Computed values

formula  space group  system  method  remark  result
ordered ZnGa₁.₅In₁.₅  C2/m  -  MACE-MPA-0 (machine-learned potential)  -  atomic volume 21 Å3/atom
Sr₂Ir₂InSi  P4mm  neutral strontium-site vacancy (9-fold site), 24-atom cell, from the pure elements  r²SCAN+SOC  -  E_form 1.6 eV
MgAg₂GeO₄  I4̄  -  MACE-MPA-0 (machine-learned potential)  -  softest optical mode frequency at q = 0 (negative if unstable) 29.38 cm^-1
Zr₂TaGe₂  P4/mbm  (100) face, 10.4 Å film  MS-PBEl  doubtful: it includes the strain energy of another functional's geometry  specific surface energy 2.4 J/m2
Rb₂K₂BeAs₂  R3̄m  (112̄0) face, 5.7 Å film  DFT-HSE06  -  specific surface energy 0.2 J/m2
SnSi₄C₂Ge₃  Imm2  (100) face, 5.2 Å film  DFT-r2SCAN  -  work function 4.7 eV
TiIrGe  P6̄2c  antimony-for-germanium substitution, 1 in 12  DFT-HSE06  -  DOS within ~0.4 eV of EF 0.204 states/eV per atom
Sc₄SiPS₂  -  (100)-oriented film, about 10 Å thick, with Lu for the outermost Sc  DFT-PBEsol  -  mean nearest-neighbour distance 2.596 Å; thickness excluding van der Waals radii 8.476 Å; substituent–host nearest-neighbor distance in the film 2.573 Å
wolframite InTaO₄  P2/c  lanthanum-for-tantalum substitution, 1 in 4  DFT-HSE06  -  net spin magnetic moment per cell 2 Bohr magnetons
Ru₃Sn₂S₂  R3̄m  neutral interstitial hydrogen, 28-atom cell, from the pure elements  DFT-r2SCAN  -  E_form 0.0 eV
Mg₂Al₃GaGe₂N₈  Cm  -  DFT-HSE06  -  calculated E_gap 2.1 eV
Fe₄Pt₃Pd₂  C2/m  (001) face, 7.7 Å film  vdW-DF-C09  doubtful: it includes the strain energy of another functional's geometry  specific surface energy 2.7 J/m2
Sr₂PdAuIn₄  Amm2  -  rev-vdW-DF2  -  DOS within ~0.2 eV of EF 0.416 states/eV per atom
SnPt₃Se₈  C2/m  neutral selenium-site vacancy (site 3 of 4), 24-atom cell  r²SCAN+rVV10  -  average outward movement of the atoms coordinating the defect site 0.076 Å; maximum displacement of a host atom from its unrelaxed position 0.116 Å
LiMgH₃  R3̄  (112̄0) face, 9.9 Å film  WC  -  valence band maximum below the vacuum level 5.3 eV
AlB2-type YSi₂  -  silver-for-yttrium substitution, 1 in 8  r²SCAN+SOC  -  DOS within ~0.4 eV of EF 0.458 states/eV per atom